ωB97M-V/SMD//B3LYP-D4 run on aqueous cleavage of the Hf-N bond of Hf(NH2)3-NHHf(NH2)3 (a cluster model of a nitrogen-rich nitride of Hf) by H2O2 (keeping its O-O bond), 3 additional explicit water molecules, 1 M etchant, pathway in which the metal first binds the incoming group (remark: this method missed its lab check; includes the metal's uptake of water; the metal may hold too few waters; forms with a further bridge, which can be much lower, were left out) finished: G_rel of the 2nd TS (H transfer, 25 °C, reference: reactants at infinite separation) = -417.5 kJ/mol
HSE06 run on beta-Ga2O3 (C2/m), Mg on Ga's site next to Si on Ga's site, charge +1, spin 1/2, on the Ga site with 4 O at a mean 1.84 Å and the Ga site with 6 O at a mean 2.00 Å, about C1 symmetry, nucleus: Ga with 4 O at 1.81 to 1.92 Å, 1.92 Å from the atom with the most spin finished: ⁶⁹Ga quadrupole coupling constant = 36.3 MHz, asymmetry parameter of the electric-field-gradient (EFG) tensor = 0.13, N↑ − N↓ in the atom's Voronoi cell = -0.006 electrons, site-projected net spin of s character (PAW sphere) = -0.005 electrons, p contribution to the site's PAW-sphere spin magnetisation = -0.010 electrons, d-projected spin magnetization within the atom's PAW sphere = 0.005 electrons
rev-vdW-DF2 run on Ir(CH₂CHCH₂)₃* dissociation into Ir(CH₂CHCH₂)₂* and CH₂CHCH₂* on Ir(100) (remark: this method puts whole depositions too far uphill) finished: energy of reaction with all species adsorbed separately = -4.16 eV
B2GP-PLYP-D3(BJ)//ωB97X-D3(BJ) run on gaseous AsMe2(OiPr), name: isopropoxydimethylarsine (remark: not checked against measurements) finished: vertical ionization potential = 8.67 eV, first adiabatic ionization energy = 7.93 eV
r2SCAN run on Ti diffusion along the Σ19 (331)[1-10] symmetric tilt grain boundary in fcc Al (remark: this method missed its lab check) finished: Em(Ti_Al–V_Al) along [1-10] = 1.18 eV, Em(Ti_Al–V_Al) along [11-6] = 1.49 eV, migration activation energy Em of interstitial(cy) Ti parallel to [1-10] = 0.96 eV, migration activation energy Em of interstitial(cy) Ti parallel to [11-6] = 1.34 eV
r2SCAN run on Tm-substituted Pbca HfO₂ (antipolar orthorhombic), Tm/(all cations) = 12.5%, compensating O vacancy site fraction = 3.12%, σ = 0, single SQS configuration, Hf₂₈Tm₄O₆₂ (remark: not checked against measurements) finished: total energy difference with respect to the polar Pca2_1 polymorph = -3.6 meV per formula unit
HSE06 run on aluminum nitride (AlN), Be on the Al site next to Zr on the Al site, minimum-energy configuration at every charge state (remark: not checked against measurements) finished: ΔE^f (q = 0, hydrostatic, ΔV/V0 = -1.5%) = 67 meV, ΔE^f (q = 0, hydrostatic, ΔV/V0 = +1.5%) = -67 meV, formation enthalpy change of the defect in charge state 0 with -2% equibiaxial strain in the (001) plane = 270 meV, formation enthalpy change of the defect in charge state 0 with +2% equibiaxial strain in the (001) plane = -330 meV, formation energy at -1% strain under [100] uniaxial stress relative to the unstrained crystal, charge state 0, energetically most favourable orientation = 48 meV, formation energy at +1% strain under [100] uniaxial stress relative to the unstrained crystal, charge state 0, energetically most favourable orientation = -58 meV
r²SCAN ΔSCF run on non-crystalline In–Ga–Zn oxide with [In]:[Ga]:[Zn] = 1:2:1, Zn atom (neighbours O at 1.98, 2.01, 2.10 and 2.38 Å; H at 1.78 Å; nearest metal Ga at 3.11 Å; 1.78 Å from the defect) at an O vacancy with one H 2.3 Å away (charge -1; as H on metal; the missing O was bonded to 1 In, 2 Ga and 1 Zn; the metals nearest to the vacant site are Ga at 1.6 Å, In at 1.7 Å, Ga at 2.5 Å, Zn at 2.6 Å and In at 3.7 Å) (remark: not checked against measurements; a learned potential made the glass; metals trap two of the electrons, and in HSE06 such forms are almost never as stable as charge +1; without the cell's charged background, about 0.2 eV higher per unit of positive charge) finished: Zn 2p XPS binding energy shift vs. the mean over Zn atoms in the defect-free film = 0.20 eV